At the r²SCAN level, K₄MgF₆ (R3̄c) shows an atomic volume of 16.4 Å³/atom.

At the r2SCAN+U+rVV10 level, K2Cu2Cl5 (Ima2) shows an atomic volume of 24.5 Å³/atom.